First-principles data

IrO₄W in Cmmm, no. 65, (010)-oriented surface, 13.5 Å thick film | GGA-PBE | work function φ: 4.90 eV
Al₆Ni in R3̄m, no. 166, (112̄0)-oriented surface, 4.2 Å thick film | r²SCAN | work function φ: 4.36 eV
AuBe in P213, (001) surface, 7.0 Å film | GGA-PBE | work function φ: 4.27 eV
NiCo2Si6 in P-3m1, (11-20) surface, 7.5 Å film | GGA-PBEsol | work function φ: 5.06 eV